formula; case; functional; remark; result
atomic Cl adsorbed on Si(111), with one F on each top Si atom; coverage 0.87 per nm²; r2SCAN+rVV10; "an idealized termination; a bond of the surface opens"; "E_def,surf 2.33 eV; E_int between the deformed adsorbate and surface -4.06 eV; nonlocal vdW term of the adsorption energy -0.16 eV; ΔZPE of adsorption 0.04 eV; largest harmonic wavenumber of the adsorbed species 545 cm-1"
HNMe2 adsorbed on bare monoclinic HfO2(001); 0.95 intact molecules per nm²; r2SCAN+rVV10; the surface is metastable, as it has a lower form; "E_def,surf 0.29 eV; ΔE_def of the adsorbate 0.04 eV; E_int between the deformed adsorbate and surface -2.07 eV; nonlocal vdW term of the adsorption energy -0.30 eV"